Formula  Symmetry  Case  Method  Remark  Result
elementary step CH3CH(CH3)NC(CH2)NCH(CH3)CH3* + * → CH3CH(CH3)NCCH2* + CH3CH(CH3)N* on Si-terminated NiSi2(111)  -  -  harmonic transition-state theory on optB88-vdW//rev-vdW-DF2  the same calculation in rev-vdW-DF2 missed its lab check on barriers  log₁₀ of the forward rate constant kf (s⁻¹) at 200 °C 4.0; log₁₀ of the forward rate constant kf (s⁻¹) at 300 °C 5.7; log₁₀ of the forward rate constant kf (s⁻¹) at 400 °C 6.9; log10 of the reverse rate constant in s⁻¹ at 300 °C, per site at unit coverages 8.6
TiN  Fm-3m  silver-for-nitrogen substitution, element-rich limits at μi = μi(pure element) or where a vacancy formation energy reaches zero, other compounds neglected  r2SCAN  not checked against measurements  heat of solution of bulk silver at the Ti-rich limit 6.07 eV; heat of solution of bulk silver at the N-rich limit 8.29 eV